RPBE ΔSCF on r2SCAN+rVV10 geometries run on bare Mo(110) slab, surface Mo atom (bonded to 10 Mo, and to Cl and Al of the adsorbate; 0.1 Å above the adsorbate-free surface's top heavy atom; one of 2 alike) beside reacted AlMeCl2 (split into CH3Al (on Mo) and 2 × Cl (on Mo)), adsorption density 0.89 nm⁻² (remark: its lab check passed, but had no case like this; other products may be lower) finished: core-level Mo 3d5/2 binding energy (from the Fermi level, calibrated to one measured line) = 227.68 eV, core-level Mo 3d5/2 binding-energy shift (relative to the substrate's own line) = -0.22 eV